r2SCAN predicts that PrPtSb (F-43m) has a cell volume per atom of 25.9 Å3/atom.